DFT results

GGA-PBEsol predicts that LaPrCl6 in P-6 (+1.6% biaxial strain in the (0001) plane) has a cell parameter a of 7.524 angstrom, a c lattice constant of 4.194 angstrom, a density ρ of 3.978 g/cm^3, an avg. NN distance r_NN of 2.876 angstrom, a minimum first-shell coordination distance d_min of Pr of 2.861 angstrom and a distance from praseodymium to the furthest atom in its first coordination sphere of 2.955 angstrom.
GGA-PBEsol predicts that a nanosheet of ordered W0.25Mo0.75Se0.25Te1.75 has a cell parameter a of 3.413 angstrom, a lattice parameter b of 6.217 angstrom, an avg. NN distance r_NN of 2.692 angstrom, a distance between the outermost atomic planes of 10.73 angstrom, a minimum first-shell coordination distance d_min of Mo of 2.596 angstrom and a distance from molybdenum to the furthest atom in its first coordination sphere of 2.910 angstrom.
GGA-PBE predicts that tetragonal Fe2IrPd in P4/mmm has a cell parameter a of 2.752 angstrom, a c lattice constant of 7.169 angstrom, a density ρ of 12.55 g/cm^3, an avg. NN distance r_NN of 2.624 angstrom, a minimum first-shell coordination distance d_min of Pd of 2.691 angstrom and a distance from palladium to the furthest atom in its first coordination sphere of 2.752 angstrom.
PBE+U predicts that K2V2B2O7 in P-31c has a cell parameter a of 5.206 angstrom and a c lattice constant of 17.41 angstrom.